First-principles data

Formula	Symmetry	Case	Method	Remark	Result
aminated monoclinic HfO2(001) covered with bridging NH2 (3.8 per nm²) and bridging OH (3.8 per nm²)	-	band of the bend of OH bonded to two Hf (the lower in wavenumber of 2 such; 3 modes per cell) at the reacting site before the step N-H* + MoO2Cl2 → N-MoO2Cl* + HCl, A_cell = 1.1 nm²	rev-vdW-DF2	such values missed their lab check in r2SCAN+rVV10	harmonic wavenumber (intensity-weighted mean) 840 cm-1
bare Mo(110)	-	band of the antisymmetric C-H stretch of CH3 bonded to O (2 modes per cell) at the reacting site before the step OMe* + H* → MeOH (earlier: MeOH dissociates at a bond to H), 1.1 nm² cell	r2SCAN+rVV10	such values missed their lab check in r2SCAN+rVV10	harmonic wavenumber (intensity-weighted mean) 3094 cm-1; anharmonic wavenumber (Morse estimate) 2963 cm-1; harmonic wavenumber with D in place of H 2297 cm-1
zinc-blende GaAs	F-43m, no. 216	Si dopant on a Ga site complexed with an O dopant on an As site (Si_Ga–O_As), charge +2, Cs symmetry, local vibrational mode: the highest of 4, shared by the defect's O and Si	PBEsol at r2SCAN's lattice	-	harmonic wavenumber (64-site cell, one k-point) 827 cm-1
OH-terminated α-cristobalite SiO2(101) with 4.9 single Si-OH groups per nm²	-	loss peak (mostly the O-H stretch of weakly hydrogen-bonded OH bonded to Si) in the infrared difference spectrum (after less before, reacting groups only, field normal to the surface, 20 cm-1 line width) of the step O-HfCl3* + H → O-HfCl2* + HCl (earlier: HfCl4 binds at O-H and loses Cl as HCl), A_cell = 1.6 nm²	r2SCAN+rVV10	such values missed their lab check in r2SCAN+rVV10; the product may have lower forms	harmonic wavenumber 3776 cm-1
iridium(111) carrying a quarter monolayer of oxygen in fcc hollows, (2×2)	-	band of the antisymmetric deformation of CH3 bonded to C (mixed with the bend of CH bonded to two C and Ru; 2 modes per cell) at the reacting site after the step Ru(EtCp)2 → C14H17Ru* + H* (Ru(EtCp)2 dissociates at a C-H bond of an ethyl's CH3), A_cell = 1.0 nm²	PBEsol	such values missed their lab check in r2SCAN+rVV10; the product may have lower forms	harmonic wavenumber (intensity-weighted mean) 1417 cm-1
4H-SiC	P63mc	B on C's site next to B on Si's site, 4H polytype, charge 0, Cs symmetry, local vibrational mode: the 2nd highest of 2, mostly of atoms other than the defect's B and B, in a phonon gap	PBEsol at r2SCAN's lattice	its lab check passed, but had no case like this	harmonic wavenumber 654 cm-1
cubic Y2O3	Ia-3, no. 206	O monovacancy complexed with a Si dopant on an Y site (V_O–Si_Y), charge -3, C1 symmetry, local vibrational mode: the only one, mainly a stretch of O-Si	PBEsol at r2SCAN's lattice	its lab check passed, but had no case like this	harmonic wavenumber 693 cm-1
zinc-blende GaP	-	antisite P on the Ga sublattice (P_Ga), charge 0, C3v symmetry, local vibrational mode: the 2nd highest of 3, mostly of atoms other than the defect's P, 2-fold degenerate, in a phonon gap	PBEsol at r2SCAN's lattice	its lab check passed, but had no case like this	harmonic wavenumber (64-site cell, one k-point) 306 cm-1
Si(100)-(2×1):H with one H bonded to each Si of every dimer	-	band of the wag of H bonded to two B (mixed with the motion of the slab's own bonds; Si-B stretch of BH bonded to B and Si; the lower in wavenumber of 2 such; one mode per cell) at the reacting site after the step Si-H* + B2H6 → Si-B2H5* + H2, A_cell = 1.2 nm²	rev-vdW-DF2	the product may have lower forms	harmonic wavenumber 481 cm-1
hydroxylated hexagonal La2O3(0001), with 10.0 OH per nm²	-	band of the bend of OH bonded to three La (the lower in wavenumber of 2 such; 5 modes per cell) at the reacting site after the step O-H* + MoO2Cl2 → O-MoO2Cl* + HCl, 1.2 nm² cell	rev-vdW-DF2	such values missed their lab check in r2SCAN+rVV10; one of several forms of this termination; the product may have lower forms	harmonic wavenumber (intensity-weighted mean) 505 cm-1
bare Ru(0001)	-	band of the rock of CH3 bonded to Al (mixed with the Al-C stretch of CH3 bonded to Al; the higher in wavenumber of 2 such; one mode per cell) at the reacting site after the step AlMe3 → AlMe2* + Me*, 1.0 nm² cell	rev-vdW-DF2	such values missed their lab check in r2SCAN+rVV10; the product may have lower forms	harmonic wavenumber 665 cm-1
bare GaN(10-10)	-	band of the antisymmetric Ga-N stretch of N bonded to three Ga and Hf (the 2nd highest in wavenumber of 3 such; 2 modes per cell) at the reacting site after the step Hf(NMe2)4 → Hf(NMe2)3* + NMe2*, A_cell = 1.0 nm²	rev-vdW-DF2	the product may have lower forms	harmonic wavenumber (intensity-weighted mean) 589 cm-1
(10-10) surface of β-Si3N4 bearing 4.5 NH2 and 4.5 NH per square nanometer	-	band of the antisymmetric N-H stretch of weakly hydrogen-bonded NH2 bonded to Si (one mode per cell) at the reacting site after the step N-H* + Hf(NMe2)4 → N-Hf(NMe2)3* + HNMe2, A_cell = 1.3 nm²	rev-vdW-DF2	such values missed their lab check in r2SCAN+rVV10; the product may have lower forms	harmonic wavenumber 3410 cm-1
HfZrO4	Pc	Al on Hf's site next to Si on Hf's site, polar orthorhombic phase, Hf and Zr in alternate (001) planes, charge -1, C1 symmetry, local vibrational mode: the highest of 3	RPBE at r2SCAN's lattice	its lab check passed, but had no case like this	harmonic wavenumber 888 cm-1
ZnS(110) (B3 structure) with a partially dissociated H2S layer (1:1 with surface Zn, one-third present as SH + H)	-	band of the bend of SH bonded to Si and Zn (the lower in wavenumber of 2 such; one mode per cell) at the reacting site after the step S-H* + SiMe3(NMe2) → S-SiMe3* + HNMe2, A_cell = 1.2 nm²	PBEsol	the product may have lower forms	harmonic wavenumber 469 cm-1
diamond-cubic Ge	Fd-3m, no. 227	N at a substitutional site complexed with C at a substitutional site (N_Ge–C_Ge), at the measured lattice, charge 0, C3v symmetry, local vibrational mode: the 2nd highest of 3, 2-fold degenerate	r²SCAN	the cell may be too small	harmonic wavenumber 558 cm-1; harmonic wavenumber (64-site cell, one k-point) 567 cm-1; harmonic wavenumber (¹⁵N in place of ¹⁴N at the defect's N) 540 cm-1
W(110) (clean)	-	band of the W-O stretch of O bonded to Mo and three W (mixed with the Mo-O stretch of O bonded to Mo and three W; the highest in wavenumber of 3 such; one mode per cell) at the reacting site after the step MoO2Cl* → MoO2* + Cl* (earlier: MoO2Cl2 dissociates at its bond to Cl), A_cell = 1.1 nm²	PBEsol	such values missed their lab check in r2SCAN+rVV10; other bonds also changed, which the equation doesn't show; the product may have lower forms	harmonic wavenumber 519 cm-1
a-InGaZnO4 surface at a coverage of 6.9 OH/nm²	-	band of the antisymmetric Mo-O stretch of O bonded to Ga and Mo (mixed with the Ga-O stretch of O bonded to Ga and Mo; one mode per cell) at the reacting site after the step O-H* + O-MoO2Cl* → (O)2MoO2* + HCl (earlier: MoO2Cl2 binds at O-H and loses Cl as HCl), A_cell = 1.2 nm²	rev-vdW-DF2	such values missed their lab check in r2SCAN+rVV10; one small patch, and a learned potential made the glass; the product may have lower forms	harmonic wavenumber 729 cm-1
wurtzite AlN	P6_3mc, no. 186	Zr dopant on an Al site complexed with a B dopant on an Al site (Zr_Al–B_Al), charge +1, C1 symmetry, local vibrational mode: the highest of 3 found about its light atoms, in a phonon gap	HSE06 at r2SCAN's lattice	its lab check passed, but had no case like this; the structure may be metastable in r2SCAN; the defect has a further local mode, which wasn't calculated	harmonic wavenumber 624 cm-1
rutile GeO2	P4_2/mnm, no. 136	H interstitial defect complexed with an Al dopant on a Ge site (H_i–Al_Ge), charge 0, C1 symmetry, local vibrational mode: the 2nd highest of 4, a bend or wag of H across its bond to O	HSE06 at r2SCAN's lattice	-	harmonic wavenumber 1253 cm-1
m-ZrO2	-	Si dopant on a Zr site complexed with a Ca dopant on a Zr site (Si_Zr–Ca_Zr), charge -2, C1 symmetry, local vibrational mode: the 2nd highest of 3	HSE06 at r2SCAN's lattice	its lab check passed, but had no case like this	harmonic wavenumber 876 cm-1
molybdenite (MoS2)	P6_3/mmc, no. 194	N dopant on a S site complexed with a C dopant on a S site (N_S–C_S), 2H polytype, at the measured lattice, charge -1, C3v symmetry, local vibrational mode: the highest of 4, 2-fold degenerate	RPBE	-	harmonic wavenumber 718 cm-1
monoclinic Ga2O3	-	interstitial O complexed with a Si dopant on a Ga site (O_i–Si_Ga), charge +1, at a 4-fold site of Ga and a 3-fold site of O, Cs symmetry, local vibrational mode: the highest of 5, mainly a stretch of O-O	PBEsol at r2SCAN's lattice	its lab check passed, but had no case like this	harmonic wavenumber 1032 cm-1